DFT results

According to r2SCAN+rVV10 and r2SCAN, Hg₂CdS₃ [Cc, #9] has a highest electromechanical coupling k² in the thickness-shear mode of 10.0 %, a max. e31,f (clamped film) of 0.73 C/m2 and a maximum harvesting FOM (e_31,f)²/(ε_0ε_r) of 3.3 GPa. According to DFT (r2SCAN), stillwellite-type LaGeBO₅ [P3₁, #144] has a highest electromechanical coupling k² in the thickness-shear mode of 1.1 %, a max. e31,f (clamped film) of 0.41 C/m2 and a maximum harvesting FOM (e_31,f)²/(ε_0ε_r) of 1.7 GPa. According to r2SCAN and PBEsol+U, AuGaCr4S8 [F-43m] has a highest electromechanical coupling k² in the thickness-shear mode of 0.3 %, a max. e31,f (clamped film) of 0.13 C/m2 and a maximum harvesting FOM (e_31,f)²/(ε_0ε_r) of 0.15 GPa. According to DFT (r2SCAN), RuGe₄P₄ [P1, #1] has a highest electromechanical coupling k² in the thickness-shear mode of 0.2 %, a max. e31,f (clamped film) of 0.24 C/m2 and a maximum harvesting FOM (e_31,f)²/(ε_0ε_r) of 0.34 GPa. According to DFT (r2SCAN), genthelvite (Zn₄Be₃Si₃O₁₂S) has a highest electromechanical coupling k² in the thickness-shear mode of 0.1 %, a max. e31,f (clamped film) of 0.07 C/m2 and a maximum harvesting FOM (e_31,f)²/(ε_0ε_r) of 0.09 GPa. At the DFT (r2SCAN) level, HoNiBi [F4̄3m, #216] shows a highest electromechanical coupling k² in the thickness-shear mode of 0.4 %, a max. e31,f (clamped film) of 0.25 C/m2 and a maximum harvesting FOM (e_31,f)²/(ε_0ε_r) of 0.3 GPa. According to r2SCAN+U and HSE06, GdCrO₄ [I4₁22, #98] has a highest electromechanical coupling k² in the thickness-shear mode of 0.2 %, a max. e31,f (clamped film) of 0.17 C/m2 and a maximum harvesting FOM (e_31,f)²/(ε_0ε_r) of 0.28 GPa. At the DFT (r2SCAN) level, KNdP₄O₁₂ [P2₁, #4] shows a highest electromechanical coupling k² in the thickness-shear mode of 1.4 %, a max. e31,f (clamped film) of 0.25 C/m2 and a maximum harvesting FOM (e_31,f)²/(ε_0ε_r) of 0.98 GPa. According to r2SCAN+U and HSE06, NiMnO₂(OH) [Cmc2₁, #36] has a highest electromechanical coupling k² in the thickness-shear mode of 1.6 %, a max. e31,f (clamped film) of 0.45 C/m2 and a maximum harvesting FOM (e_31,f)²/(ε_0ε_r) of 2.6 GPa. At the r2SCAN+rVV10 and r2SCAN level, AgIn₄AlTe₈ [P4̄2m, #111] shows a highest electromechanical coupling k² in the thickness-shear mode of 1.4 %, a max. e31,f (clamped film) of 0.20 C/m2 and a maximum harvesting FOM (e_31,f)²/(ε_0ε_r) of 0.4 GPa. At the DFT (r2SCAN) level, Y₃Si₆N₁₁ [P4bm, #100] shows a highest electromechanical coupling k² in the thickness-shear mode of 5.0 %, a max. e31,f (clamped film) of 0.41 C/m2 and a maximum harvesting FOM (e_31,f)²/(ε_0ε_r) of 1.3 GPa. According to DFT (r2SCAN), Mg2ZnO3 [Cmc21] has a highest electromechanical coupling k² in the thickness-shear mode of 24.6 %, a max. e31,f (clamped film) of 1.55 C/m2 and a maximum harvesting FOM (e_31,f)²/(ε_0ε_r) of 30.6 GPa. At the r2SCAN+rVV10 and r2SCAN level, MgGa2Te4 [I-4] shows a highest electromechanical coupling k² in the thickness-shear mode of 0.4 %, a max. e31,f (clamped film) of 0.11 C/m2 and a maximum harvesting FOM (e_31,f)²/(ε_0ε_r) of 0.12 GPa. According to DFT (r2SCAN), ZnBeSe₂ [Cm, #8] has a highest electromechanical coupling k² in the thickness-shear mode of 0.2 %, a max. e31,f (clamped film) of 0.09 C/m2 and a maximum harvesting FOM (e_31,f)²/(ε_0ε_r) of 0.12 GPa. At the r2SCAN+U and HSE06 level, Ba3MgMo2O9 [C2] shows a highest electromechanical coupling k² in the thickness-shear mode of 1.2 %, a max. e31,f (clamped film) of 1.11 C/m2 and a maximum harvesting FOM (e_31,f)²/(ε_0ε_r) of 5.5 GPa. According to r2SCAN and PBEsol+U, Cu₂MnHfS₄ [I4̄2m, #121] has a highest electromechanical coupling k² in the thickness-shear mode of 0.6 %, a max. e31,f (clamped film) of 0.15 C/m2 and a maximum harvesting FOM (e_31,f)²/(ε_0ε_r) of 0.23 GPa. According to r2SCAN+rVV10 and r2SCAN, Cu₂MgGeTe₄ [I4̄2m, #121] has a highest electromechanical coupling k² in the thickness-shear mode of 0.0 %, a max. e31,f (clamped film) of 0.05 C/m2 and a maximum harvesting FOM (e_31,f)²/(ε_0ε_r) of 0 GPa. At the r2SCAN+rVV10 and r2SCAN level, Rb2TeSe2 [Cmc21] shows a highest electromechanical coupling k² in the thickness-shear mode of 11.5 %, a max. e31,f (clamped film) of 0.34 C/m2 and a maximum harvesting FOM (e_31,f)²/(ε_0ε_r) of 1.1 GPa. At the r2SCAN+rVV10 and r2SCAN level, Cs3BiO3 [P213] shows a highest electromechanical coupling k² in the thickness-shear mode of 0.9 %, a max. e31,f (clamped film) of 0.09 C/m2 and a maximum harvesting FOM (e_31,f)²/(ε_0ε_r) of 0.11 GPa. At the r2SCAN and HSE06 level, ZnMnAl4Se8 [C2] shows a highest electromechanical coupling k² in the thickness-shear mode of 0.4 %, a max. e31,f (clamped film) of 0.11 C/m2 and a maximum harvesting FOM (e_31,f)²/(ε_0ε_r) of 0.18 GPa. According to DFT (r2SCAN), Ga₃PSe₃ [Pmn2₁, #31] has a highest electromechanical coupling k² in the thickness-shear mode of 1.4 %, a max. e31,f (clamped film) of 0.18 C/m2 and a maximum harvesting FOM (e_31,f)²/(ε_0ε_r) of 0.34 GPa. At the DFT (r2SCAN) level, TiMnIrGe [F4̄3m, #216] shows a highest electromechanical coupling k² in the thickness-shear mode of 0.5 %, a max. e31,f (clamped film) of 0.62 C/m2 and a maximum harvesting FOM (e_31,f)²/(ε_0ε_r) of 0.84 GPa. At the DFT (r2SCAN) level, LiMgAlF6 [P321] shows a highest electromechanical coupling k² in the thickness-shear mode of 0.2 %, a max. e31,f (clamped film) of 0.14 C/m2 and a maximum harvesting FOM (e_31,f)²/(ε_0ε_r) of 0.39 GPa. At the r2SCAN+rVV10 and PBEsol+U level, MgMn₃Te₄ [P4̄m2, #115] shows a highest electromechanical coupling k² in the thickness-shear mode of 0.6 %, a max. e31,f (clamped film) of 0.09 C/m2 and a maximum harvesting FOM (e_31,f)²/(ε_0ε_r) of 0.11 GPa. At the r2SCAN+rVV10 and r2SCAN level, InAlSb₂ [P4̄m2, #115] shows a highest electromechanical coupling k² in the thickness-shear mode of 0.2 %, a max. e31,f (clamped film) of 0.09 C/m2 and a maximum harvesting FOM (e_31,f)²/(ε_0ε_r) of 0.1 GPa. At the DFT (r2SCAN) level, AlNb3(PO4)6 [R3] shows a highest electromechanical coupling k² in the thickness-shear mode of 0.2 %, a max. e31,f (clamped film) of 0.17 C/m2 and a maximum harvesting FOM (e_31,f)²/(ε_0ε_r) of 0.31 GPa. According to r2SCAN+rVV10 and r2SCAN, GeO [Pmn21] has a highest electromechanical coupling k² in the thickness-shear mode of 5.4 %, a max. e31,f (clamped film) of 0.76 C/m2 and a maximum harvesting FOM (e_31,f)²/(ε_0ε_r) of 5.1 GPa. According to DFT (r2SCAN), GaSnIrS2 [Cm] has a highest electromechanical coupling k² in the thickness-shear mode of 1.5 %, a max. e31,f (clamped film) of 0.50 C/m2 and a maximum harvesting FOM (e_31,f)²/(ε_0ε_r) of 1.7 GPa. According to DFT (r2SCAN), CoSbS [P2₁3, #198] has a highest electromechanical coupling k² in the thickness-shear mode of 0.0 %, a max. e31,f (clamped film) of 0.11 C/m2 and a maximum harvesting FOM (e_31,f)²/(ε_0ε_r) of 0.05 GPa. At the DFT (r2SCAN) level, RhSbSe [P2₁3, #198] shows a highest electromechanical coupling k² in the thickness-shear mode of 0.1 %, a max. e31,f (clamped film) of 0.18 C/m2 and a maximum harvesting FOM (e_31,f)²/(ε_0ε_r) of 0.1 GPa. According to r2SCAN+rVV10 and r2SCAN, Cu2MoSe4 [I-42m] has a highest electromechanical coupling k² in the thickness-shear mode of 0.5 %, a max. e31,f (clamped film) of 0.08 C/m2 and a maximum harvesting FOM (e_31,f)²/(ε_0ε_r) of 0.08 GPa. At the r2SCAN+rVV10 and r2SCAN level, SrSe₃ [P4̄2₁m, #113] shows a highest electromechanical coupling k² in the thickness-shear mode of 1.4 %, a max. e31,f (clamped film) of 0.23 C/m2 and a maximum harvesting FOM (e_31,f)²/(ε_0ε_r) of 0.36 GPa.